Computed values

compound; case; functional; remark; result
aqueous reaction Si(OH)F₂-NHSiH₃ + HF₂⁻ (Si–N scission, SiN_x cluster model); extra explicit waters: 3, etchant: 1 M, mechanism: associative; LC-ωPBE-D3(BJ)/SMD//B3LYP-D4; this method missed its lab check; "Gibbs free energy of association of the separated reactants into the reactant complex at 25 °C 14.2 kJ mol⁻¹; first transition-state free energy referenced to the reactants at infinite separation (silicon–fluorine bond formation, 25 °C) 29.3 kJ mol⁻¹; relative free energy ΔG of the adduct IM1 at 25 °C (separated reactants taken as zero) 2.5 kJ mol⁻¹; ΔG‡(TS2, H transfer) measured from the separated reactants at 25 °C 8.4 kJ mol⁻¹; ΔG of the second intermediate vs. separated reactants (adduct, 25 °C) -5.1 kJ mol⁻¹; ΔG of the product complex vs. separated reactants (25 °C) -39.2 kJ mol⁻¹"
oxidation of the Ge–H bond in the SiGe cluster model GeH(SiH₃)F–H by H₂O₂ in aqueous solution; stepwise oxidation mechanism, 3 additional explicit waters, etchant concentration 1 mol/L; ωB97M-V/C-PCM//B3LYP-D4; this method missed its lab check; "Gibbs free energy of association of the separated reactants into the reactant complex at 25 °C 23.0 kJ mol⁻¹; Gibbs energy of the addition intermediate at 25 °C measured from the isolated reactants 73.0 kJ mol⁻¹; ΔG of the product complex vs. separated reactants (25 °C) -358.1 kJ mol⁻¹"
reaction in water in which ethaneperoxoic acid oxidizes the germanium cluster model Ge(GeH₃)F₂-H at its Ge–H bond; etchant conc. 1 M, single-step oxidation, 3 added explicit H₂O; ωB97M-V/C-PCM//B3LYP-D4; this method missed its lab check; "Gibbs free energy of association of the separated reactants into the reactant complex at 25 °C 23.4 kJ mol⁻¹; ΔG of the product complex vs. separated reactants (25 °C) -355.5 kJ mol⁻¹"
aqueous scission of the germanium–silicon bond in GeH₂(SiH₃)-SiH₃ (a molecular model for SiGe) by HF in the presence of H₃O⁺; microsolvated by 3 additional H2O, c(preassociated etchant) = 1 mol/L, direct path without an adduct; LC-ωPBE-D3(BJ)/SMD//B3LYP-D4; this method missed its lab check; "Gibbs free energy of association of the separated reactants into the reactant complex at 25 °C 29.6 kJ mol⁻¹; ΔG_TS1 vs. isolated reactants (Ge-F forms, Ge-Si breaks, H transfer, 25 °C) 259.7 kJ mol⁻¹; free energy at 25 °C of the bond-cleaved intermediate with a new group on the centre, relative to the isolated reactants 256.2 kJ mol⁻¹; ΔG‡(TS2, H transfer) measured from the separated reactants at 25 °C 257.9 kJ mol⁻¹; ΔG of the product complex vs. separated reactants (25 °C) 23.4 kJ mol⁻¹"
aqueous oxidation of the Si-Si bond of SiH2(OH)-Si(SiH3)2GeH3 (a cluster model of SiGe) by HO2⁻; stepwise oxidation mechanism, 3 additional explicit waters, etchant concentration 1 mol/L; LC-ωPBE-D3(BJ)/SMD//B3LYP-D4; this method missed its lab check; "Gibbs free energy of association of the separated reactants into the reactant complex at 25 °C -4.6 kJ mol⁻¹; first transition-state free energy referenced to the reactants at infinite separation (silicon–oxygen bond formation, 25 °C) 24.8 kJ mol⁻¹; Gibbs energy of the addition intermediate at 25 °C measured from the isolated reactants 7.1 kJ mol⁻¹; Gibbs free energy of TS2 (Si–O formation, Si–Si and O–O cleavage, H transfer) relative to the separated reactants at 25 °C 33.6 kJ mol⁻¹; ΔG of the product complex vs. separated reactants (25 °C) -501.0 kJ mol⁻¹"
wet-chemical oxidation of the Ge–Ge bond in the germanium model GeH(OH)₂-GeH₃ with aqueous H₂O₂ as the oxidant; stepwise oxidation mechanism, 3 additional explicit waters, etchant concentration 1 mol/L; ωB97M-V/C-PCM//B3LYP-D4; this method missed its lab check; "Gibbs free energy of association of the separated reactants into the reactant complex at 25 °C 17.2 kJ mol⁻¹; Gibbs energy of the addition intermediate at 25 °C measured from the isolated reactants 87.4 kJ mol⁻¹; Gibbs free energy of TS2 (Ge–O bond formation, Ge–Ge and O–O bond cleavage) relative to the separated reactants at 25 °C 130.5 kJ mol⁻¹; ΔG of the product complex vs. separated reactants (25 °C) -363.4 kJ mol⁻¹"
aqueous cleavage of the Si-H bond of SiH(SiH3)2-H (a cluster model of silicon) by water (helped by ethylenediamine); extra explicit waters: 3, etchant: 1 M, mechanism: associative; ωB97M-V/C-PCM//B3LYP-D4; this method missed its lab check; "Gibbs free energy of association of the separated reactants into the reactant complex at 25 °C 34.6 kJ mol⁻¹; first transition-state free energy referenced to the reactants at infinite separation (silicon–oxygen bond formation, 25 °C) 64.7 kJ mol⁻¹; Gibbs energy of the addition intermediate at 25 °C measured from the isolated reactants 56.2 kJ mol⁻¹; ΔG‡ of TS2 (Si–H scission with H transfer, 25 °C) measured from the separated reactants 83.8 kJ mol⁻¹; ΔG of the product complex vs. separated reactants (25 °C) -32.8 kJ mol⁻¹"
breaking of the Si-N bond by F⁻(aq) in silicon nitride modeled as the cluster SiF₃-NHSiH₃; extra explicit waters: 3, etchant: 1 M, mechanism: associative; r2SCAN-D4/SMD//B3LYP-D4; this method missed its lab check; "Gibbs free energy of association of the separated reactants into the reactant complex at 25 °C 16.4 kJ mol⁻¹; relative free energy ΔG of the adduct IM1 at 25 °C (separated reactants taken as zero) -33.4 kJ mol⁻¹; Gibbs free energy change ΔG on going from the separated reactants to the second TS (Si–O bond formation) at 25 °C 0.0 kJ mol⁻¹; ΔG of the second intermediate vs. separated reactants (adduct, 25 °C) -4.5 kJ mol⁻¹; free energy of the third transition state (2 hydrogen transfers) relative to the isolated reactants at 25 °C 0.6 kJ mol⁻¹; Int3 adduct free energy vs. free reactants (25 °C) -54.3 kJ mol⁻¹"
Si–Ge bond oxidation in SiH(GeH₃)₂-GeH₃ (SiGe model cluster) by aqueous HO₂⁻; stepwise oxidation mechanism, 3 additional explicit waters, etchant concentration 1 mol/L; ωB97M-V/C-PCM//B3LYP-D4; this method missed its lab check; "Gibbs free energy of association of the separated reactants into the reactant complex at 25 °C 34.4 kJ mol⁻¹; first transition-state free energy referenced to the reactants at infinite separation (silicon–oxygen bond formation, 25 °C) 25.5 kJ mol⁻¹; Gibbs energy of the addition intermediate at 25 °C measured from the isolated reactants 4.6 kJ mol⁻¹; Gibbs energy at 25 °C of the 2nd TS (forming bond Ge–O, breaking bonds Si–Ge and O–O) minus that of the separated reactants 52.6 kJ mol⁻¹; ΔG of the product complex vs. separated reactants (25 °C) -409.1 kJ mol⁻¹"
the aqueous oxidation of the Si-Si bond of SiH(OH)2-SiH3 (a cluster model of silicon) by HO2⁻; 3 further explicit waters, etchant at 1 mol/L, multistep oxidation; LC-ωPBE-D3(BJ)/SMD//B3LYP-D4; this method missed its lab check; "Gibbs free energy of association of the separated reactants into the reactant complex at 25 °C -12.5 kJ mol⁻¹; first transition-state free energy referenced to the reactants at infinite separation (silicon–oxygen bond formation, 25 °C) 20.5 kJ mol⁻¹; Gibbs energy of the addition intermediate at 25 °C measured from the isolated reactants 4.1 kJ mol⁻¹; Gibbs free energy of TS2 (Si–O formation, Si–Si and O–O cleavage, H transfer) relative to the separated reactants at 25 °C 38.6 kJ mol⁻¹; ΔG of the product complex vs. separated reactants (25 °C) -543.4 kJ mol⁻¹"
Ge(OH)₃-SnH₃ + H₂O₂ reaction in water (Ge–Sn bond oxidation, cluster model of GeSn); stepwise oxidation mechanism, 3 additional explicit waters, etchant concentration 1 mol/L; LC-ωPBE-D3(BJ)/SMD//B3LYP-D4; this method missed its lab check; "Gibbs free energy of association of the separated reactants into the reactant complex at 25 °C 24.0 kJ mol⁻¹; relative Gibbs free energy of TS1 (Ge-O bond forming and 3 H transfers, 25 °C, separated reactants set to zero) 94.6 kJ mol⁻¹; Gibbs energy of the addition intermediate at 25 °C measured from the isolated reactants 51.9 kJ mol⁻¹; Gibbs energy of the second transition state relative to the separated reactants (Sn-O forms, Ge-Sn breaks, O-O breaks and 2 H transfers, 25 °C) 153.0 kJ/mol; ΔG of the product complex vs. separated reactants (25 °C) -341.3 kJ mol⁻¹"
aqueous cleavage of the Hf-O bond of Hf(OH)3-OHf(OH)3 (a cluster model of HfO2) by oxalic acid; plus 3 explicit H2O, etchant conc. 1 M, route beginning with attachment of the incoming group to the metal; PBE0-D3(BJ)/SMD//B3LYP-D4; "this method missed its lab check; includes the metal's uptake of water; the metal may hold too few waters; forms with a further bridge, which can be much lower, were left out"; "Gibbs free energy of association of the separated reactants into the reactant complex at 25 °C -91.9 kJ mol⁻¹; first transition-state free energy referenced to the reactants at infinite separation (hafnium–oxygen bond formation, 25 °C) -75.0 kJ mol⁻¹; relative free energy ΔG of IM1 at 25 °C (bond still intact, new ligand other than water at the metal centre, separated reactants taken as zero) -106.9 kJ mol⁻¹; Gibbs free energy change ΔG on going from the separated reactants to the second TS (Hf–O bond formation) at 25 °C -76.1 kJ mol⁻¹; relative free energy of the bond-intact second intermediate bearing a new non-aqua ligand on the metal (25 °C, sum of isolated reactants set to zero) -134.7 kJ mol⁻¹; ΔG of the product complex vs. separated reactants (25 °C) -116.8 kJ mol⁻¹"
Si–O bond cleavage in Si(OH)₃-OSiH₃ (a cluster model of SiO₂) by F⁻ in aqueous solution; extra explicit waters: 3, etchant: 1 M, mechanism: associative; PBE0-D3(BJ)/SMD//B3LYP-D4; this method missed its lab check; "Gibbs free energy of association of the separated reactants into the reactant complex at 25 °C 3.0 kJ mol⁻¹; first transition-state free energy referenced to the reactants at infinite separation (silicon–fluorine bond formation, 25 °C) 40.1 kJ mol⁻¹; Gibbs energy of the addition intermediate at 25 °C measured from the isolated reactants 29.8 kJ mol⁻¹; ΔG_TS2 relative to the free reactants (Si-O breaking, T = 25 °C) 58.0 kJ mol⁻¹; ΔG of the product complex vs. separated reactants (25 °C) 16.4 kJ mol⁻¹"
Si–Si scission in SiH₂(SiH₃)-SiH₃ (Si cluster model) by HO₂⁻ in water without O–O scission; extra explicit waters: 3, etchant: 1 M, mechanism: associative; LC-ωPBE-D3(BJ)/SMD//B3LYP-D4; this method missed its lab check; "Gibbs free energy of association of the separated reactants into the reactant complex at 25 °C 27.3 kJ mol⁻¹; first transition-state free energy referenced to the reactants at infinite separation (silicon–oxygen bond formation, 25 °C) 33.9 kJ mol⁻¹; relative free energy ΔG of the adduct IM1 at 25 °C (separated reactants taken as zero) 27.9 kJ mol⁻¹; Gibbs free energy change at 25 °C from the separated reactants to the second intermediate, with the bond broken and a new group bonded to the central atom 73.3 kJ mol⁻¹; ΔG of the product complex vs. separated reactants (25 °C) -50.8 kJ mol⁻¹"
H₂SO₄-mediated Si–O bond scission in the SiO₂ model cluster SiF₃-OSi(OH)₃ in water; associative mechanism, 3 additional explicit waters, preformed etchant complex at 1 mol/L; LC-ωPBE-D3(BJ)/SMD//B3LYP-D4; this method missed its lab check; "Gibbs free energy of association of the separated reactants into the reactant complex at 25 °C 13.7 kJ mol⁻¹; relative free energy ΔG of the adduct IM1 at 25 °C (separated reactants taken as zero) 21.0 kJ mol⁻¹; Gibbs free energy change ΔG on going from the separated reactants to the second TS (Si–O bond formation) at 25 °C 55.9 kJ mol⁻¹; ΔG of the second intermediate vs. separated reactants (adduct, 25 °C) 41.2 kJ mol⁻¹; Int3 adduct free energy vs. free reactants (25 °C) 48.3 kJ mol⁻¹; free energy of the Si–O bond-breaking transition state TS4 relative to the isolated reactants at 25 °C 60.6 kJ mol⁻¹"
Ge-Ge bond-breaking step in germanium etching by aqueous F⁻ (cluster model GeH₂(GeH₃)-GeH₃); 1 M etchant, +3 explicit H2O, direct reaction, no adduct formed; PBE0-D3(BJ)/SMD//B3LYP-D4; this method missed its lab check; "Gibbs free energy of association of the separated reactants into the reactant complex at 25 °C 34.4 kJ mol⁻¹; free energy at 25 °C of the bond-cleaved intermediate with a new group on the centre, relative to the isolated reactants 140.6 kJ mol⁻¹; free energy of the second transition state (Ge–O bond formation and hydrogen transfer) with respect to the isolated reactants at 25 °C 162.3 kJ mol⁻¹; ΔG of the product complex vs. separated reactants (25 °C) 84.5 kJ mol⁻¹"
the aqueous cleavage of the Sn-O bond of Sn(OH)3-OSn(OH)3 (a cluster model of SnO2) by acid hydrolysis with H3O⁺; 4 further explicit waters, etchant at 1 mol/L, hydrolysis; PBE0-D3(BJ)/SMD//B3LYP-D4; "this method missed its lab check; includes the metal's uptake of water; the metal may hold too few waters; forms with a further bridge, which can be much lower, were left out"; "Gibbs free energy of association of the separated reactants into the reactant complex at 25 °C -68.6 kJ mol⁻¹; transition-state Gibbs energy with respect to the separated reactants (Sn–O scission, 25 °C) -27.9 kJ mol⁻¹; ΔG of the product complex vs. separated reactants (25 °C) -56.8 kJ mol⁻¹"
OH⁻-induced cleavage in water of the Ge–Si bond in a Ge(OSiH₃)₃-SiH₃ cluster representing SiGe below its native oxide layer; extra explicit waters: 3, etchant: 1 M, mechanism: associative; r2SCAN-D4/SMD//B3LYP-D4; this method missed its lab check; "Gibbs free energy of association of the separated reactants into the reactant complex at 25 °C 35.1 kJ mol⁻¹; relative free energy ΔG of the adduct IM1 at 25 °C (separated reactants taken as zero) -16.1 kJ mol⁻¹; ΔG_TS2 relative to the free reactants (Ge-Si breaking, T = 25 °C) 93.4 kJ mol⁻¹; Gibbs free energy change at 25 °C from the separated reactants to the second intermediate, with the bond broken and a new group bonded to the central atom 86.7 kJ mol⁻¹; Gibbs free energy of TS3 (H transfer) relative to the separated reactants at 25 °C 79.3 kJ mol⁻¹; ΔG of the product complex vs. separated reactants (25 °C) -51.5 kJ mol⁻¹"
aqueous oxidation of the Si-Si bond of Si(OH)-Si under the dimer of a nine-atom cage cut from Si(100) and capped with H (a cluster model of silicon) by peracetic acid; stepwise oxidation mechanism, 3 additional explicit waters, etchant concentration 1 mol/L; r2SCAN-D4/SMD//B3LYP-D4; this method missed its lab check; "Gibbs free energy of association of the separated reactants into the reactant complex at 25 °C 13.8 kJ mol⁻¹; relative Gibbs free energy of TS1 (Si-O bond forming and 2 H transfers, 25 °C, separated reactants set to zero) 60.3 kJ mol⁻¹; Gibbs energy of the addition intermediate at 25 °C measured from the isolated reactants 52.6 kJ mol⁻¹; Gibbs free energy of TS2 (Si–O bond formation, Si–Si and O–O bond cleavage) relative to the separated reactants at 25 °C 46.9 kJ mol⁻¹; ΔG of the product complex vs. separated reactants (25 °C) -484.9 kJ mol⁻¹"
aqueous cleavage of the Si-Si bond of Si(OH)-Si across the dimer of a nine-atom cage cut from Si(100) and capped with H (a cluster model of silicon) by water; 3 additional explicit water molecules, pure water, direct pathway without an adduct; PBE0-D3(BJ)/SMD//B3LYP-D4; this method missed its lab check; "Gibbs free energy of association of the separated reactants into the reactant complex at 25 °C 5.4 kJ mol⁻¹; G_TS1 − ΣG(isolated reactants) at 25 °C (forming Si–O and breaking Si–Si with H transfer) 71.8 kJ mol⁻¹; free energy at 25 °C of the bond-cleaved intermediate with a new group on the centre, relative to the isolated reactants 56.7 kJ mol⁻¹; ΔG‡ of TS2 (2 H transfers) measured from the separated reactants at 25 °C 59.3 kJ mol⁻¹; ΔG of the product complex vs. separated reactants (25 °C) -58.9 kJ mol⁻¹"
Si-O bond breaking by acid hydrolysis (H₃O⁺, aqueous) in the Si(OH)₃-OSi(OH)₃ cluster model of SiO₂; extra explicit waters: 2, etchant: 1 M, mechanism: associative; r2SCAN-D4/SMD//B3LYP-D4; "this method missed its lab check; probably too high, as the hydronium must stay beside the bond"; "Gibbs free energy of association of the separated reactants into the reactant complex at 25 °C 12.8 kJ mol⁻¹; Gibbs energy of the addition intermediate at 25 °C measured from the isolated reactants 78.4 kJ mol⁻¹; ΔG(TS2, Si–O cleavage + H transfer) vs. separated reactants at 25 °C 82.2 kJ mol⁻¹; ΔG of the product complex vs. separated reactants (25 °C) 34.9 kJ mol⁻¹"
Ga(OH)₂(H₂O)–OGa(OH)₂(H₂O) + H2O (aqueous Ga–O cleavage, Ga₂O₃ cluster model); 3 extra explicit H2O, pure water, hydrolysis reaction; ωB97M-V/C-PCM//B3LYP-D4; "this method missed its lab check; includes the metal's uptake of water; the metal may hold too few waters; forms with a further bridge, which can be much lower, were left out"; "Gibbs free energy of association of the separated reactants into the reactant complex at 25 °C -12.3 kJ mol⁻¹; transition-state Gibbs energy with respect to the separated reactants (Ga–O scission, 25 °C) 14.0 kJ mol⁻¹; ΔG of the product complex vs. separated reactants (25 °C) -5.4 kJ mol⁻¹"
the aqueous cleavage of the Si-F bond of Si(SiH3)3-F (a cluster model of silicon after a halogen's etch) by water (helped by NH4⁺); 3 further explicit waters, etchant at 1 mol/L, direct path with no adduct; PBE0-D3(BJ)/SMD//B3LYP-D4; this method missed its lab check; "Gibbs free energy of association of the separated reactants into the reactant complex at 25 °C 28.3 kJ mol⁻¹; relative Gibbs energy of the TS at 25 °C (Si-O formation, Si-F cleavage and 4 H transfers, separated reactants = 0) 81.1 kJ mol⁻¹; ΔG of the product complex vs. separated reactants (25 °C) 29.6 kJ mol⁻¹"
breaking of the B–F bond of [B(OH)₂F-F]⁻(aq) by a water molecule with the aid of HF; 3 additional explicit water molecules, 1 M etchant, dissociative pathway; PBE0-D3(BJ)/SMD//B3LYP-D4; this method missed its lab check; "Gibbs free energy of association of the separated reactants into the reactant complex at 25 °C 11.4 kJ mol⁻¹; Gibbs energy of the first transition state relative to the separated reactants (B-F breaks and H transfer, 25 °C) 59.0 kJ/mol; free energy of the bond-cleaved intermediate (no replacement group bound) with respect to the isolated reactants at 25 °C 29.9 kJ mol⁻¹; free energy of the second transition state (B–O bond formation and hydrogen transfer) with respect to the isolated reactants at 25 °C 47.2 kJ mol⁻¹; ΔG of the product complex vs. separated reactants (25 °C) 31.1 kJ mol⁻¹"
the aqueous cleavage of the Si-O bond of Si(OSiH3)2Cl-OSiH3 (a cluster model of SiO2) by HF; 3 further explicit waters, etchant at 1 mol/L, associative path; LC-ωPBE-D3(BJ)/SMD//B3LYP-D4; this method missed its lab check; "Gibbs free energy of association of the separated reactants into the reactant complex at 25 °C 33.0 kJ mol⁻¹; relative Gibbs free energy of TS1 (Si-F bond forming and 2 H transfers, 25 °C, separated reactants set to zero) 56.6 kJ mol⁻¹; relative free energy ΔG of the adduct IM1 at 25 °C (separated reactants taken as zero) 37.3 kJ mol⁻¹; ΔG‡(TS2, H transfer) measured from the separated reactants at 25 °C 46.8 kJ mol⁻¹; free energy of the third transition state (Si-O bond breaking) with respect to the isolated reactants at 25 °C 56.5 kJ mol⁻¹; ΔG of the product complex vs. separated reactants (25 °C) 40.9 kJ mol⁻¹"
Si–O bond cleavage by aqueous H₂PO₄⁻ in the low-k organosilicate cluster model Si(OSiH₃)₂(CH₃)-OSiH₃; extra explicit waters: 3, etchant: 1 M, mechanism: associative; PBE0-D3(BJ)/SMD//B3LYP-D4; this method missed its lab check; "Gibbs free energy of association of the separated reactants into the reactant complex at 25 °C 24.6 kJ mol⁻¹; first transition-state free energy referenced to the reactants at infinite separation (silicon–oxygen bond formation, 25 °C) 68.8 kJ mol⁻¹; Gibbs energy of the addition intermediate at 25 °C measured from the isolated reactants 59.6 kJ mol⁻¹; ΔG(TS2, Si–O cleavage + H transfer) vs. separated reactants at 25 °C 74.7 kJ mol⁻¹; ΔG of the product complex vs. separated reactants (25 °C) 17.9 kJ mol⁻¹"
breaking of the Si-O bond in a cluster model of SiO₂, Si(OH)₂F-OSi(OH)₃, on reaction with OH⁻ in the aqueous phase; extra explicit waters: 3, etchant: 1 M, mechanism: associative; ωB97M-V/SMD//B3LYP-D4; this method missed its lab check; "Gibbs free energy of association of the separated reactants into the reactant complex at 25 °C -36.3 kJ mol⁻¹; activation free energy ΔG‡ from the isolated reactants to TS1 at 25 °C (H transfer with formation of the Si-O bond) -6.8 kJ mol⁻¹; Gibbs energy of the addition intermediate at 25 °C measured from the isolated reactants -40.2 kJ mol⁻¹; ΔG_TS2 relative to the free reactants (Si-O breaking, T = 25 °C) 0.9 kJ mol⁻¹; ΔG of the product complex vs. separated reactants (25 °C) -20.6 kJ mol⁻¹"
hydrolysis of the Si-Si bond in SiH₂(OH)-Si(OH)₃ (a cluster model of silicon) in aqueous solution; in neat water with 3 additional explicit waters, associative route; DLPNO-CCSD(T)/CBS//B3LYP-D4 plus ωB97M-V/SMD solvation; this method missed its lab check; "Gibbs free energy of association of the separated reactants into the reactant complex at 25 °C 6.6 kJ mol⁻¹; activation free energy ΔG‡ from the isolated reactants to TS1 at 25 °C (H transfer with formation of the Si-O bond) 105.9 kJ mol⁻¹; relative free energy ΔG of the adduct IM1 at 25 °C (separated reactants taken as zero) 104.0 kJ mol⁻¹; ΔG‡ of TS2 (Si–Si scission, 25 °C) measured from the separated reactants 130.1 kJ mol⁻¹; Gibbs free energy change at 25 °C from the separated reactants to the second intermediate, with the bond broken and a new group bonded to the central atom 89.3 kJ mol⁻¹; free energy of the third transition state (3 hydrogen transfers) relative to the isolated reactants at 25 °C 102.3 kJ mol⁻¹"
breaking of the Hf-O bond in a cluster model of HfO₂, Hf(OH)₃-OHf(OH)₃, on reaction with OH⁻ in the aqueous phase; microsolvated by 3 additional H2O, c(etchant) = 1 mol/L, bond hydrolysis; ωB97M-V/SMD//B3LYP-D4; "this method missed its lab check; includes the metal's uptake of water; the metal may hold too few waters; forms with a further bridge, which can be much lower, were left out"; "Gibbs free energy of association of the separated reactants into the reactant complex at 25 °C -151.1 kJ mol⁻¹; transition-state Gibbs energy with respect to the separated reactants (Hf–O scission, 25 °C) -95.5 kJ mol⁻¹; ΔG of the product complex vs. separated reactants (25 °C) -96.2 kJ mol⁻¹"
aqueous cleavage of the Si-H bond of Si(SiH3)3-H (a cluster model of silicon) by HF with acetic acid; microsolvated by 3 additional H2O, c(preassociated etchant) = 1 mol/L, direct path without an adduct; r2SCAN-D4/SMD//B3LYP-D4; this method missed its lab check; "Gibbs free energy of association of the separated reactants into the reactant complex at 25 °C 26.2 kJ mol⁻¹; Gibbs energy of activation Δ‡G from separated reactants (silicon–fluorine bond formation, silicon–hydrogen bond cleavage and 5 hydrogen transfers, T = 25 °C) 81.1 kJ mol⁻¹; ΔG of the product complex vs. separated reactants (25 °C) -13.5 kJ mol⁻¹"
Si nitride Si-N scission by HF (SiF₃-NH₂ cluster, aqueous phase); extra explicit waters: 3, etchant: 1 M, mechanism: associative; ωB97M-V/C-PCM//B3LYP-D4; this method missed its lab check; "Gibbs free energy of association of the separated reactants into the reactant complex at 25 °C 29.9 kJ mol⁻¹; relative Gibbs free energy of TS1 (Si-F bond forming and 2 H transfers, 25 °C, separated reactants set to zero) 35.9 kJ mol⁻¹; relative free energy ΔG of the adduct IM1 at 25 °C (separated reactants taken as zero) 8.1 kJ mol⁻¹; ΔG of the second intermediate vs. separated reactants (adduct, 25 °C) -52.0 kJ mol⁻¹; ΔG‡ for Si-O bond formation via TS3 measured from the separated reactants at 25 °C -38.9 kJ mol⁻¹; Int3 adduct free energy vs. free reactants (25 °C) -74.2 kJ mol⁻¹"
breaking of the Si–O bond in the SiO₂ model compound Si(OSiH₃)₂(OH)-OSiH₃ by HF combined with HCl under aqueous conditions; associative mechanism, 3 additional explicit waters, preformed etchant complex at 1 mol/L; ωB97M-V/SMD//B3LYP-D4; this method missed its lab check; "Gibbs free energy of association of the separated reactants into the reactant complex at 25 °C 23.2 kJ mol⁻¹; relative Gibbs free energy of TS1 (Si-F bond forming and 3 H transfers, 25 °C, separated reactants set to zero) 62.7 kJ mol⁻¹; relative free energy ΔG of the adduct IM1 at 25 °C (separated reactants taken as zero) 30.5 kJ mol⁻¹; ΔG of the second intermediate vs. separated reactants (adduct, 25 °C) 43.1 kJ mol⁻¹; Int3 adduct free energy vs. free reactants (25 °C) 38.7 kJ mol⁻¹; free energy of the Si–O bond-breaking transition state TS4 relative to the isolated reactants at 25 °C 39.0 kJ mol⁻¹"